Calculated properties

Calculations on a Sb-on-Te substitution in K2Te3 (space group Pnma, no. 62) (4c lattice site at (0.38, 0.25, 0.19) in reduced coordinates) with r2SCAN+rVV10 with HSE06 band edges (remark: further charges may be stable) yield a transition level above valence band (0/-1) of 0.93 eV and a transition level below conduction band (0/-1) of 0.33 eV.
With HSE06, we obtain for a pair made of a Sr-on-Hf substitution and a F-on-O substitution in monoclinic HfO2 (space group P2_1/c, no. 14) (remark: the host may rearrange around F_O–Sr_Hf(+1)) a transition level above valence band (+1/-1) of 1.03 eV and a transition level below conduction band (+1/-1) of 4.66 eV.
With RPA+ on r2SCAN's orbitals, we obtain for Ag_i diffusion in HfSiO4 (zircon-type, q=0, unpaired electrons: 1) (remark: The program warned of lost_moment; this method missed its lab check) a migration barrier (along [0 0 1]) of 0.07 eV.
With r2SCAN+rVV10, we obtain for the (111) surface of SrBiSe2F (space group P4/nmm) (ending in half a plane of F over Se) a surface energy of 0.6 J/m².
Calculations on a random alloy of Cd0.875V0.125S (space group P63mc) with r2SCAN+rVV10 yield a formation energy of -0.8 eV per atom.
Calculations on the (100) surface of SrSb2 (space group P21/m) (ending in Sr over Sb) with r2SCAN+rVV10 yield an outer atoms move out from slab middle (Sr) of -0.37 Å.
With r2SCAN with HSE06 band edges, we obtain for interstitial Sr in Sr2ZrO4 (space group Pbam, no. 55) (remark: further charges may be stable) a unpaired electrons (charge +2) of 0.00, a unpaired electrons (charge +1) of 1 and a unpaired electrons (charge 0) of 0.00.
Experimentally, TiO2 (anatase, I41/amd) has an ionisation energy of 7.3 eV (valence band maximum relative to vacuum). Calculations on the (010) surface of TiO2(B) (space group C2/m) (ending in TiO2 over TiO2, from the bulk band edges) with r2SCAN yield an ionization potential of 7.6 eV.
Calculations on a Sr5(AsO4)3F apatite(10-11) slab (top layer a half-occupied layer of O, then Sr, O, a half-occupied layer of O and SrAsO) with r2SCAN yield an outer atoms move out from slab middle (O) of -0.06 Å.
With r2SCAN, we obtain for a pair made of a Sr-on-Hf substitution and a La-on-Zr substitution in ordered Hf0.5Zr0.5O2 (space group Pc, no. 7) (alloy with ordered site occupancy) a metastable transition level above valence band (-1/-2) of 0.78 eV and a metastable transition level above valence band (-2/-3) of 0.45 eV.
Calculations on a Cu2AlS3(0 1 1) slab (space group Imm2, no. 44) (top layer a half-occupied layer of Cu, then S and Cu) with r2SCAN yield a work function of 5.4 eV.
Calculations on an O-on-S substitution in pyrite-type RuS2 (space group Pa-3, no. 205) with r2SCAN with HSE06 band edges yield a transition level above valence band (+2/0) of 0.20 eV and a transition level below conduction band (+2/0) of 1.53 eV.
Calculations on HfBi2 (space group Fmmm) with r2SCAN+rVV10 yield a nearest neighbours (Hf–Bi) of 3.04 Å.
With r2SCAN, we obtain for an Y2Rh2In(0 1 1) slab (space group Immm, no. 71) (top layer Y, then Rh) a tensile surface stress averaged over directions of 0.9 N/m.
With HSE06, we obtain for an ordered GaSe0.5S0.5(0001) slab (space group P-3m1, no. 164) (top layer Se, then Ga, from the bulk band edges) an electron affinity of 3.6 eV.
With r2SCAN, we obtain for a HfTi2Pd4Sb4(1 1 0) slab (space group I-42m, no. 121) (top layer a half-occupied layer of Pd, then Ti2Sb2 and, on the other side, top layer a half-occupied layer of Pd, then HfPd2Sb2) a mean surface energy of 1.44 J/m² and a mean tensile surface stress averaged over directions of 0.6 N/m.